DFT results

Within DFT (PBEsol), AgBiSiSe4 (C2, monoclinic) (C2 order) is found to have a m_h* (harmonic average over directions) of 0.677 m₀ and an energy relative to the I-4 ordering of 16.17 meV/atom. lithium tantalum selenide (Li3TaSe4) (I-42m, tetragonal) was studied in DFT (r2SCAN), where its m_h* (harmonic average over directions) equals 1.401 m₀. layered LiNbO2 (-3.6% uniaxial strain along [11-20]) was studied in DFT (PBEsol), where its m_h* (harmonic average over directions) equals 0.700 m₀, its strain energy equals 17.25 meV/atom and its σ (uniaxial, tension positive) equals -16.33 GPa. tin bismuth hafnium oxide (SnBi2HfO6) (R3, rhombohedral) was studied in DFT (PBEsol), where its m_h* (harmonic average over directions) equals 0.719 m₀, its Hill-averaged shear modulus G_H equals 17.76 GPa, its Hill Young's modulus E_H equals 49.44 GPa, its C11 equals 166.0 GPa and its C12 equals 142.9 GPa.